Simulation summary

Calculations on Co incorporated on the Cu sublattice in Al3Cu2Ga (P-4m2, tetragonal) (on 1 of 8 sublattice sites) with r²SCAN yield a lattice constant a of 4.042 Å, a c-axis length of 5.720 Å, a mean dopant-site bond length (CN = 8) of 2.401 Å and a change in cell volume per atom of -0.501 %.
With CHGNet 0.3.0 (machine-learned potential), we obtain for F5KMnRb (Pmmm, orthorhombic) a mean atomic volume of 19.3 Å³/atom.